Calculated properties

Q: What does PBE0-D3(BJ)//ωB97X-D3(BJ) give for the exit-channel complex of the gas-phase CH3CH2SH + Si(OCH3)(OSiH3)3 → Si(OH)(OSiH3)3 + CH3CH2SCH3 reaction (singlet; second reactant: a molecular model of a methoxy group; surface modeled: silica) (remark: not checked against measurements)?
A: The enthalpy at 298 K with respect to the infinitely separated reactants is -84.8 kJ/mol.

Q: What does PW6B95-D3(BJ)//ωB97X-D3(BJ) give for the product complex of the gas-phase abstraction RuF5 + SiH3 → RuF4 + SiH3F (quintet) (remark: not checked against measurements)?
A: The enthalpy at 298 K with respect to the infinitely separated reactants is -414.6 kJ/mol.

Task: estimate the PBE0-D3(BJ)//ωB97X-D3(BJ) result for the reactant complex of the gas-phase insertion MoOCl4 + SiH2 → MoO(SiH2Cl)Cl3 (singlet) (remark: not checked against measurements).
Answer: enthalpy at 298 K with respect to the infinitely separated reactants -109.6 kJ/mol

Q: What does PW6B95-D3(BJ)//ωB97X-D3(BJ) give for an intermediate of the gas-phase ligand exchange NbCl5 + AlH3 → NbHCl4 + AlH2Cl (singlet, with both the old and the new bonds) (remark: not checked against measurements)?
A: The enthalpy at 298 K with respect to the infinitely separated reactants is -133.7 kJ/mol.

Q: What does PW6B95-D3(BJ)//ωB97X-D3(BJ) give for the pre-reaction complex for MoO2Br2 + Si(OH)(NH2)3 → MoO(OSi(NH2)3)(OH)Br2 in the gas phase (singlet; second reactant: a molecular model of a silanol on nitride; surface modeled: silicon nitride) (remark: not checked against measurements)?
A: The enthalpy at 298 K with respect to the infinitely separated reactants is -77.0 kJ/mol.

Task: estimate the PW6B95-D3(BJ)//ωB97X-D3(BJ) result for the product complex of the gas-phase ligand exchange Mo(CH2CHCH2)Cp(CO)2 + AlH3 → MoHCp(CO)2 + AlH2(CH2CHCH2) (singlet state) (remark: not checked against measurements).
Answer: enthalpy at 298 K with respect to the infinitely separated reactants -110.0 kJ/mol

Q: What does r2SCAN-D4//ωB97X-D3(BJ) give for an intermediate of the gas-phase oxidative addition RhCl(PF3)2 + H2 → RhH2Cl(PF3)2 (singlet, with both the old and the new bonds) (remark: not checked against measurements)?
A: The enthalpy at 298 K with respect to the infinitely separated reactants is -41.7 kJ/mol.

Task: estimate the PBE0-D3(BJ)//ωB97X-D3(BJ) result for the reactant complex of the gas-phase reaction MoOF4 + cyclo[NHSiH2NHSiH2] → Mo(cyclo[NSiH2NHSiH2])(OH)F4 (singlet; second reactant: a molecular model of a silazane ring of two Si; surface modeled: silicon nitride) (remark: not checked against measurements; a structure keeps a stray imaginary mode).
Answer: enthalpy at 298 K with respect to the infinitely separated reactants -38.5 kJ/mol

Task: estimate the r2SCAN-D4//ωB97X-D3(BJ) result for the reactant complex of the gas-phase reaction CH3C(O)OH + cyclo[OSiH2OSiH2] → CH3C(O)OSiH2OSiH2OH (singlet; second reactant: a molecular model of a siloxane ring of two Si; surface modeled: silica) (remark: not checked against measurements).
Answer: enthalpy at 298 K with respect to the infinitely separated reactants -60.1 kJ/mol

Q: What does r2SCAN-D4//ωB97X-D3(BJ) give for the reactant complex for the gas-phase reaction of Al(CH3)3 with SiH3OSiOSiH3 to form Al(Si(CH3)(OSiH3)2)(CH3)2 (singlet; second reactant: a molecular model of a twofold Si, which is a silylene; surface modeled: silica) (remark: not checked against measurements)?
A: The enthalpy at 298 K with respect to the infinitely separated reactants is -68.9 kJ/mol.

Task: estimate the r2SCAN-D4//ωB97X-D3(BJ) result for the pre-reactive complex of WOF4 and SiH2Cl2 in their gas-phase addition to form W(SiH2ClO)ClF4 (singlet state) (remark: not checked against measurements).
Answer: enthalpy at 298 K with respect to the infinitely separated reactants -27.0 kJ/mol

Q: What does r2SCAN-D4//ωB97X-D3(BJ) give for the product complex of the gas-phase ligand exchange Rh(CH2CHCH2)(CO)2 + SiH3N(CH3)2 → Rh(N(CH3)2)(CO)2 + SiH3CH2CHCH2 (singlet state) (remark: not checked against measurements)?
A: The enthalpy at 298 K with respect to the infinitely separated reactants is 84.0 kJ/mol.

Q: What does ωB97M-V//ωB97X-D3(BJ) give for the exit-channel complex of the gas-phase HCl + Si(OCH3)(OSiH3)3 → CH3OH + SiCl(OSiH3)3 reaction (singlet; second reactant: a molecular model of a methoxy group; surface modeled: silica) (remark: not checked against measurements)?
A: The enthalpy at 298 K with respect to the infinitely separated reactants is -9.6 kJ/mol.

Q: What does r2SCAN-D4//ωB97X-D3(BJ) give for an intermediate of the gas-phase silylation Ru(EtCp)2 + SiH4 → Ru(EtCp)(SiH3) + EtCpH (singlet, whose only reacting bonds are the old Ru-C and the new Ru-Si; EtCpH: 1-ethylcyclopentadiene) (remark: not checked against measurements)?
A: The enthalpy at 298 K with respect to the infinitely separated reactants is 83.5 kJ/mol.

Q: What does PBE0-D3(BJ)//ωB97X-D3(BJ) give for the TiF3···HF complex in the exit channel of the gas-phase abstraction reaction between TiF4 and atomic hydrogen (doublet state) (remark: not checked against measurements)?
A: The enthalpy at 298 K with respect to the infinitely separated reactants is -57.8 kJ/mol.

Q: What does PW6B95-D3(BJ)//ωB97X-D3(BJ) give for the reactant complex of the gas-phase insertion MoOCl4 + SiF2 → MoO(SiClF2)Cl3 (singlet) (remark: not checked against measurements)?
A: The enthalpy at 298 K with respect to the infinitely separated reactants is -34.4 kJ/mol.

Q: What does r2SCAN-D4//ωB97X-D3(BJ) give for the reactant complex of the gas-phase reaction Si(CH3)3(N(CH3)2) + HOSiH2OSiH2OH → Si(CH3)3(OSiH2OSiH2OH) + HN(CH3)2 (singlet; second reactant: a molecular model of a pair of neighbouring silanols; surface modeled: silica) (remark: not checked against measurements)?
A: The enthalpy at 298 K with respect to the infinitely separated reactants is -53.0 kJ/mol.

Task: estimate the r2SCAN-D4//ωB97X-D3(BJ) result for the product complex of the gas-phase abstraction Ir(MeCp)(chd) + O → Ir(cyclo[C(CH2)CHCHCHCH])(chd) + OH (triplet; chd: 1,3-cyclohexadiene) (remark: not checked against measurements).
Answer: enthalpy at 298 K with respect to the infinitely separated reactants -195.7 kJ/mol

Task: estimate the r2SCAN-D4//ωB97X-D3(BJ) result for the TaF5···CH3 pre-reaction complex for gas-phase abstraction leading to TaF4 + CH3F (doublet state) (remark: not checked against measurements; strong spin-orbit coupling is left out).
Answer: enthalpy at 298 K with respect to the infinitely separated reactants -26.5 kJ/mol

Q: What does PBE0-D3(BJ)//ωB97X-D3(BJ) give for the pre-reaction complex of the gas-phase reaction SiCl3(CH2CH2CH3) + Si(OCH3)(OSiH3)3 → Si(OSiH3)3(OSiCl2(CH2CH2CH3)) + CH3Cl (singlet; second reactant: a molecular model of a methoxy group; surface modeled: silica) (remark: not checked against measurements)?
A: The enthalpy at 298 K with respect to the infinitely separated reactants is -27.0 kJ/mol.

Task: estimate the PW6B95-D3(BJ)//ωB97X-D3(BJ) result for the product complex of the gas-phase silylation SnCl2 + Si2H6 → Sn(SiH3)Cl + SiH3Cl (singlet) (remark: not checked against measurements).
Answer: enthalpy at 298 K with respect to the infinitely separated reactants 11.9 kJ/mol

Q: What does r2SCAN-D4//ωB97X-D3(BJ) give for the reactant complex (RC) of the protolysis RuCl4(g) + CH3OH(g) → Ru(CH3O)Cl3(g) + HCl(g) (singlet state) (remark: not checked against measurements; a ground state's spin is unsure)?
A: The enthalpy at 298 K with respect to the infinitely separated reactants is -62.9 kJ/mol.

Task: estimate the PW6B95-D3(BJ)//ωB97X-D3(BJ) result for the reactant complex of the gas-phase reaction HfCpCl3 + Si(NH2)4 → Hf(NH2)CpCl2 + SiCl(NH2)3 (singlet; second reactant: a molecular model of an amino group; surface modeled: silicon nitride) (remark: not checked against measurements).
Answer: enthalpy at 298 K with respect to the infinitely separated reactants -132.9 kJ/mol

Q: What does r2SCAN-D4//ωB97X-D3(BJ) give for the product complex of the gas-phase reaction HfCpCl3 + Si(OCH3)(OSiH3)3 → Hf(OSi(OSiH3)3)Cl3 + cyclo[CH(CH3)CHCHCHCH] (singlet; second reactant: a molecular model of a methoxy group; surface modeled: silica) (remark: not checked against measurements)?
A: The enthalpy at 298 K with respect to the infinitely separated reactants is -83.4 kJ/mol.